- non-crystalline TiSi2O6, reaction Ti-O + NH3 → Ti-NH2 + H-O of one molecule with one Ti-O bond, for one representative 1.93 Å Ti–O bond, attacked Ti coordinated by 5 O, leaving O by 3 Ti, at 92° and 128° to the breaking bond: transition-state theory on r2SCAN+rVV10 (remark: not checked against measurements; a learned potential made the glass; other bonds change too; may be several orders of magnitude too high; the search is unsure in glasses with a metal; includes the molecule's move from another atom, where it may react more easily; no tunnelling or back reaction) common logarithm of the rate constant in s⁻¹ at T = 25 °C, given a molecule neighboring the bond -23.1
- inward diffusive transport of H at the mixed Al–Ru termination of RuAl(110), H at 1.3 at./nm², from its strongest binding site on the surface to its strongest within 2.15 Å below it, uncorrected for tunneling: BEEF-vdW + harmonic transition-state theory on rescaled rev-vdW-DF2 geometries and vibrations (remark: not checked against measurements) decimal logarithm of the rate constant k in reciprocal seconds at 200 °C 1.5, decimal logarithm of the rate constant k in reciprocal seconds at 300 °C 3.6, decimal logarithm of the rate constant k in reciprocal seconds at 400 °C 5.0